Computed values

Crystal & Symmetry & Functional & Remark & E$_f$ [eV atom⁻¹] \\
\hline
Al2 Cu3 Ta1 & P6$_3$/mmc & GAM & - & -0.1 \\
F6 Fr2 Hf1 & P$\bar{3}$m1 & r2SCAN & - & -3.7 \\
Al2 Co3 & P4/mmm & r2SCAN & - & -0.4 \\
PtBiSe & Pmn21 & rSCAN & doubtful: it includes the strain energy of another functional's geometry & -0.4 \\
ordered Sn$_{0.5}$Ge$_{1.5}$Pb$_3$ & Imm2 & PBEsol & - & 0.3 \\
Cr3NbZr2N6 & P3m1 & PET-OMat-S (machine-learned potential) & - & -0.9 \\
In5 Zn1 & Cmmm & HSE06 & doubtful: it includes the strain energy of another functional's geometry & 0.1 \\
Hf4AuHgC2 & P-6m2 & LAK & - & -0.7 \\